Calculated properties

According to PBEsol ΔSCF on r2SCAN geometries, the point defect Au_Ga in beta-Ga2O3 (charge 0, on the Ga site with 6 O at 1.94 to 2.07 Å, atom: Au with 6 O at 2.00 to 2.49 Å, part of the defect) (remark: such values missed their lab check, which had only other elements; the frozen core may make Au's shifts too large; less sure, as charge may have moved towards the hole) has an Au 4f XPS chemical shift vs. Au on the Ga site (q = -2) of 2.69 eV. According to HSE06 ΔSCF on r2SCAN geometries, the point defect Au_Si in β-Si3N4 in P6_3/m (charge -1, atom: Au with 4 N at 1.97 to 2.22 Å, part of the defect) (remark: such values missed their lab check, which had only other elements; the ground state's spin is unsure; the frozen core may make Au's shifts too large) has an Au 4f XPS chemical shift vs. Au on the Si site (q = -3) of 3.02 eV. According to PBEsol ΔSCF on r2SCAN geometries, the In_Si-Au_Si associate in Si (charge -2, atom: Au with 3 Si at 2.35 Å and 1 In at 2.71 Å, part of the defect) (remark: such values missed their lab check, which had only other elements; the reference defect: the ground state's spin is unsure; one k-point can split like atoms by about 0.3 eV; the frozen core may make Au's shifts too large; less sure, as charge may have moved towards the hole) has an Au 4f XPS chemical shift vs. Au on the Si site (q = -1) of -0.55 eV. At the HSE06 ΔSCF on r2SCAN geometries level, the point defect Au_Hf in HfZrO4 in Pc (polar orthorhombic phase, Hf and Zr in alternate (001) planes, charge -1, atom: Au with 4 O at 2.00 to 2.08 Å, part of the defect) (remark: such values missed their lab check, which had only other elements; the frozen core may make Au's shifts too large) shows an Au 4f XPS chemical shift vs. Au on the Hf site (q = -3) of 2.79 eV.